Computed values

Compound & Space group & Case & Functional & E_strain [meV/atom] & Average in-plane stress (tensile positive) [GPa] \\
\hline
Ru2Ir9Co & P4/mmm & -1% biaxial strain in the (100) plane & SevenNet-l3i5 (machine-learned potential) & 3.156 & -3.693 \\